DFT-PBE predicts that a film, in (10-10) orientation, of InN$_3$Sc$_2$ (about 11 Å thick ({211} on the underlying cubic axes), with As for the outermost N) has a work function Φ of 4.04 eV.
Experimentally, TiSi2 (Fddd) has a work function of 3.95 eV. DFT-PBE gives the (001) surface of C49-titanium disilicide (5.3 Å film) a work function Φ of 4.44 eV.
DFT-PBEsol gives the (100) surface of tetragonal CCOC (I4/mmm) (5.7 Å film) a work function Φ of 4.69 eV.
DFT-PBE gives the (11-20) surface of YGa2 (P6/mmm) (12.7 Å film) a work function Φ of 4.27 eV.